First-principles data

## Bi2Sb2Te3 in R-3m
r2SCAN+rVV10 results
bulk modulus: 36 GPa